DFT results

[PBEsol] ZrHf₃N (Pm3̄m): density of states within about 0.2 eV of the Fermi level = 0.837 states/eV per atom, shear modulus (Hill average) = 85.59 GPa, Young's modulus (Hill average) = 217.1 GPa, elastic constant C11 = 245.7 GPa, elastic constant C12 = 111.1 GPa, elastic constant C44 = 100.5 GPa